Cr2MnZnF8 [C2/m] by HISS (remark: not the ground state) => largest spin moment on one atom 4.437 μB
Ba3Fe2SnO9 [P-3m1] by HSE06 => energy of formation -2.05 eV per atom